DFT results

Compound; Symmetry; System; Method; Result; measured
monoclinic SrBiO3; -; biaxially strained by +3% in the (010) plane; M06-HF; "optical absorption threshold at 10 per micron 7.500 eV; spectral reflectance at 589 nm 9.649 %; real refractive index (589 nm) 1.901; optical constant k at λ = 589 nm 0.000; real refractive index (193 nm) 2.272; optical constant k at λ = 193 nm 0.000"; -
beta-GaSe; P63/mmc; -; rev-vdW-DF2; "optical absorption threshold at 10 per micron 2.641 eV; spectral reflectance at 589 nm 30.43 %; real refractive index (589 nm) 3.452; optical constant k at λ = 589 nm 0.169; real refractive index (193 nm) 2.103; optical constant k at λ = 193 nm 2.533"; GaSe (phase not stated): refractive index = 2.6 (mid-infrared)
CdPb3SSe3; Amm2, No. 38; chemically ordered, Amm2; DFT-r2SCAN; "optical absorption threshold at 10 per micron 1.886 eV; spectral reflectance at 589 nm 45.59 %; real refractive index (589 nm) 4.911; optical constant k at λ = 193 nm 1.428"; -
Cu2CdSiSe2Te2; C2, No. 5; fixed Cu2CdSiS2Te2 cell; HSE12; "optical absorption threshold at 10 per micron 2.851 eV; spectral reflectance at 589 nm 27.52 %; real refractive index (589 nm) 3.200; optical constant k at λ = 589 nm 0.137; real refractive index (193 nm) 2.242; optical constant k at λ = 193 nm 1.977"; -
calcium stannate; P4/mbm, No. 127; fixed CaZrO3 cell; N12-SX; "optical absorption threshold at 10 per micron 4.761 eV; spectral reflectance at 589 nm 9.893 %; real refractive index (589 nm) 1.918; optical constant k at λ = 589 nm 0.000; real refractive index (193 nm) 2.167; optical constant k at λ = 193 nm 0.353"; -
Tl2GeClBr3; Immm; -; DFT (LDA); "optical absorption threshold at 10 per micron 2.226 eV; spectral reflectance at 589 nm 24.62 %; real refractive index (589 nm) 2.920; optical constant k at λ = 193 nm 1.311"; -
Pb3CdSe4; I4/mmm; -; GW (G₀W₀@r2SCAN); "optical absorption threshold at 10 per micron 2.009 eV; spectral reflectance at 589 nm 47.05 %; real refractive index (589 nm) 5.276; real refractive index (193 nm) 1.019; optical constant k at λ = 193 nm 1.627"; -
ordered MgS0.8Te0.2; I-4, No. 82; -; DFT-r2SCAN; "optical absorption threshold at 10 per micron 4.417 eV; spectral reflectance at 589 nm 13.73 %; real refractive index (589 nm) 2.178; optical constant k at λ = 589 nm 0.000; real refractive index (193 nm) 2.430; optical constant k at λ = 193 nm 1.705"; -
pyrochlore Lu2Pt2O7; -; -; DFT-PBEsol; "optical absorption threshold at 10 per micron 2.881 eV; spectral reflectance at 589 nm 26.67 %; real refractive index (589 nm) 3.135; optical constant k at λ = 589 nm 0.059; real refractive index (193 nm) 1.887; optical constant k at λ = 193 nm 1.220"; -
PbBF5; Pmn2_1, No. 31; fixed BaBF5 cell; DFT-PBEsol; "optical absorption threshold at 10 per micron 5.447 eV; spectral reflectance at 589 nm 6.719 %; real refractive index (589 nm) 1.700; optical constant k at λ = 589 nm 0.000; real refractive index (193 nm) 1.955; optical constant k at λ = 193 nm 0.594"; -
Zr2HfS2Se4; P3m1; +1.5% biaxial strain in the (0001) plane, other dimensions held; DFT-HSE06; "optical absorption threshold at 10 per micron 2.152 eV; spectral reflectance at 589 nm 35.63 %; real refractive index (589 nm) 3.920; optical constant k at λ = 589 nm 0.390; real refractive index (193 nm) 2.309; optical constant k at λ = 193 nm 1.945"; -
Cs2PdMgBr6; I4/mmm; -; DFT-HSE06; "optical absorption threshold at 10 per micron 2.899 eV; spectral reflectance at 589 nm 12.02 %; real refractive index (589 nm) 2.061; optical constant k at λ = 589 nm 0.002; real refractive index (193 nm) 1.942; optical constant k at λ = 193 nm 0.212"; -
ordered SrZr0.5Ti0.5O3; P4/mmm, No. 123; fixed Ba2ZrTiO6 cell; DFT-r2SCAN; "optical absorption threshold at 10 per micron 3.415 eV; spectral reflectance at 589 nm 15.97 %; real refractive index (589 nm) 2.331; optical constant k at λ = 589 nm 0.000; real refractive index (193 nm) 2.330; optical constant k at λ = 193 nm 0.968"; -
Co2CrGaO6; R3; -; DFT-HSE06; "optical absorption threshold at 10 per micron 2.947 eV; spectral reflectance at 589 nm 29.99 %; real refractive index (589 nm) 3.421; optical constant k at λ = 589 nm 0.000; real refractive index (193 nm) 2.076; optical constant k at λ = 193 nm 1.209"; -
Pb3MoO6; C2/m, No. 12; biaxially strained by -3% in the (001) plane; MS2; "optical absorption threshold at 10 per micron 2.053 eV; spectral reflectance at 589 nm 34.04 %; real refractive index (589 nm) 3.716; optical constant k at λ = 589 nm 0.544; real refractive index (193 nm) 1.978; optical constant k at λ = 193 nm 1.310"; -
RaPtCl6; R-3m, No. 166; biaxially strained by -0.75% in the (0001) plane; DFT-HSE06; "optical absorption threshold at 10 per micron 3.606 eV; spectral reflectance at 589 nm 12.45 %; real refractive index (589 nm) 2.091; optical constant k at λ = 589 nm 0.000; real refractive index (193 nm) 1.658; optical constant k at λ = 193 nm 0.693"; -
Pb3Te2Br2; C2/m, No. 12; biaxially strained by +1.5% in the (001) plane; DFT-r2SCAN; "optical absorption threshold at 10 per micron 2.021 eV; spectral reflectance at 589 nm 39.60 %; real refractive index (589 nm) 4.298; optical constant k at λ = 589 nm 0.626; real refractive index (193 nm) 0.930; optical constant k at λ = 193 nm 1.115"; -
TiSeS4; P2/m, No. 10; ε_biax = -3.6% in the (100) plane, all other strains zero; DFT-r2SCAN; "optical absorption threshold at 10 per micron 1.127 eV; spectral reflectance at 589 nm 35.64 %; real refractive index (589 nm) 2.852; optical constant k at λ = 589 nm 1.699; real refractive index (193 nm) 1.018; optical constant k at λ = 193 nm 2.235"; -
nitrogen; Immm, No. 71; -; rev-vdW-DF2; "optical absorption threshold at 10 per micron 7.818 eV; spectral reflectance at 589 nm 3.153 %; real refractive index (589 nm) 1.432; optical constant k at λ = 589 nm 0.000; real refractive index (193 nm) 1.625; optical constant k at λ = 193 nm 0.000"; N2 (solid): refractive index = 1.22 (4 K)
SrCu2GeS4; I-42m, No. 121; -; DFT-PBEsol; "optical absorption threshold at 10 per micron 1.854 eV; spectral reflectance at 589 nm 32.31 %; real refractive index (589 nm) 3.412; optical constant k at λ = 589 nm 0.835; real refractive index (193 nm) 2.288; optical constant k at λ = 193 nm 1.861"; -
Ir8Te5S7; P1; -; DFT-r2SCAN; "optical absorption threshold at 10 per micron 1.119 eV; spectral reflectance at 589 nm 49.32 %; real refractive index (589 nm) 4.461; optical constant k at λ = 589 nm 2.321; real refractive index (193 nm) 1.828; optical constant k at λ = 193 nm 2.145"; -
ordered GeTe0.5S1.5; C2, No. 5; uniaxially strained by +1% along [010]; HSEsol; "optical absorption threshold at 10 per micron 3.108 eV; spectral reflectance at 589 nm 21.01 %; real refractive index (589 nm) 2.692; optical constant k at λ = 589 nm 0.000; real refractive index (193 nm) 2.026; optical constant k at λ = 193 nm 1.846"; -
ordered ZnSe0.125Te0.875; Pmm2, No. 25; -; optB88-vdW+U; "optical absorption threshold at 10 per micron 2.391 eV; spectral reflectance at 589 nm 30.87 %; real refractive index (589 nm) 3.480; real refractive index (193 nm) 1.389"; -
AuS2Cl; C222_1, No. 20; uniaxially strained by +1% along [100]; rev-vdW-DF2; "optical absorption threshold at 10 per micron 1.296 eV; spectral reflectance at 589 nm 48.98 %; real refractive index (589 nm) 2.633; optical constant k at λ = 589 nm 2.728; real refractive index (193 nm) 1.942; optical constant k at λ = 193 nm 1.409"; -